TaNb2O6 (No. 136), (102) face | r2SCAN | surface energy: 1.2 J/m2
Hf2TiVTe2 (No. 99), (001) face | r2SCAN+D4 | surface energy: 0.2 J/m2
Be3Nb2N4 (No. 194), (10-10) face | r2SCAN | surface energy: 2.1 J/m2
Ba3SnO (No. 194), (10-10) face | r2SCAN+rVV10 | surface energy: 0.7 J/m2